| Compound | Symmetry | System | Method | Remark | Result |
|---|---|---|---|---|---|
| interstitial K near the interface of Si4O5N2 on Si(001) | - | 0.3 Å into the Si from interface 2, bonded to 1 H + 2 N + 6 O at charge +1, bonded to 1 H + 2 N + 2 O + 2 Si at charge -1 | HISS | one site in one model; includes a wider rearrangement of the stack; its depth differs with its charge; the same calculation in HSE06 missed its lab check | disproportionation energy U_eff for 2 D^q → D^(q+1) + D^(q−1), q = 0 -2.16 eV |
| silicon | Fd-3m | Si-site Tl at a full 60° dislocation, Burgers vector 1/2⟨110⟩, line along ⟨110⟩, glide plane (111), core structure: glide set, with a 5/7 ring and its core atoms paired along the line, one defect per 15.4 Å of line | r²SCAN | this method missed its lab check | dislocation binding energy for a Fermi level 0.21 eV above the valence band maximum, positive if attractive 1.26 eV; dislocation binding energy for a Fermi level 0.34 eV above the valence band maximum, positive if attractive 1.26 eV |
| wurtzite GaN | P63mc | S on N's site next to a vacancy of Ga, charge 0, spin 1, about C1 symmetry | r2SCAN on HSE06 geometries | - | spin population summed over all Ga atoms -0.02 electrons; spin population summed over all N atoms 1.97 electrons; spin population summed over all S atoms 0.06 electrons |
| fluorinated bixbyite-type In2O3(111) with 3.4 F atoms/nm² in bridge sites | - | C atom (in C5H7O2; bonded to 3 H and C; one of 2 alike) of reacted acetylacetone (enol) (split into C5H7O2 (on In) and H (on O)), θ = 0.56 nm⁻² | PBEsol ΔSCF on r2SCAN+rVV10 geometries | its lab check passed, but had no case like this; other products may be lower | binding energy E_b of the carbon 1s level with respect to the vacuum level of the surface without adsorbates (calibrated to one measured line) 290.18 eV |
| RuCl2(CO)3 adsorbed on Ru/Si-terminated CsCl-type RuSi(110) precovered with 16.5 Ru per nm² | - | periodic surface cell of 0.97 square nanometres | optB88-vdW//rev-vdW-DF2 | the same calculation in rev-vdW-DF2 missed its lab check on clean surfaces; the program warned about an electronic state; an adsorbed state may be short-lived; it may split as it lands | adsorption energy (negative values indicate binding) -5.83 eV; adsorption energy penalty vs. the clean surface (positive = weaker binding) -2.74 eV |
| amorphous GeS2 | - | reaction S-S + CH3OH → S-OCH3 + H-S of one molecule with one S-S bond, at one 2.06 Å bond picked for a low transition state, with the attacked S bonded to 1 S and 1 Ge, and the leaving S to 1 S and 1 Ge at an angle of 93° to the bond | PBE0-D3(BJ) on r2SCAN+rVV10 geometries | not checked against measurements; a learned potential made the glass | pre-reaction complex (PRC) formation energy from the free gas molecule and the empty glass host -0.19 eV |
| 4H-SiC(000-1), with one H on each top C atom, after replacing 12.2 H per nm² by Br | - | reaction H(surface) + HBr(g) → Br(surface) + H2(g), 0.98 nm² cell | HSE06//r2SCAN+rVV10 | r2SCAN+rVV10 missed its lab check on metals; a rebuilt layer, which a real surface needn't reach; on the hexagonally stacked one of this polytype's two terraces | mean energy change of the reaction on going from zero to this coverage 1.65 eV; avg. reaction energy, initial coverage 9.2 nm⁻², final coverage as stated 1.77 eV |
| TiRu | Pm-3m | solute Pd atoms, element-rich limits at μ_i = μ_i(pure element) or where a vacancy formation energy reaches zero, other compounds neglected | RPBE on r2SCAN geometries | the same calculation in r2SCAN missed its lab check; this route is in doubt | equilibrium activation energy for diffusion by the Ru vacancy mechanism, relative to its most stable site (Ru-rich limit) 6.35 eV; equilibrium E_a for Ru-vacancy-assisted diffusion from the ground-state site, Ti-rich 4.67 eV |
| the reaction Al(CH3)F2* → Al(CH3)F* + F* on Al/Ru-terminated RuAl(110) | - | - | RPBE//rev-vdW-DF2 | this method puts whole depositions too far uphill | ΔE of reaction with adsorbates at infinite separation 0.59 eV |
| Hf single atom + V_Se(top) in free-standing GaSe monolayer | - | - | RPBE on r2SCAN+rVV10 geometries | not checked against measurements; the highest hop lies on one face, not in the crossing; assumes that the spin changes freely; leaving the opening costs more; a lower state that displaces an atom of the sheet isn't counted | ΔE‡ for passage through the sheet from the most stable site 2.17 eV |
| Ge dangling bond with mixed back-bonding (two Si, one Ge) near SiO2-covered relaxed Si0.5Ge0.5(001) | - | 0.5 Å into the Si0.5Ge0.5 from interface 2, total charge 0, reaction: Ge• + HF → Ge-F + H | r²SCAN | one path at one site in one model; the released atom ends up bonded, not free; not checked against measurements | forward activation energy 1.09 eV; E_a,rev 1.21 eV; reaction energy -0.12 eV |
| gallium zinc oxide (amorphous, 1 Ga per 1 Zn) | - | 90 O atoms, melt-quench model no. 6, without defects | r²SCAN | not checked against measurements; a learned potential made the glass | one-sigma scatter of initial-state 1s BE shifts among O atoms 0.39 eV; lowest initial-state O 1s BE shift relative to the site average -0.83 eV; ΔBE_max(O 1s) (initial-state approximation, referenced to the site average) 1.06 eV |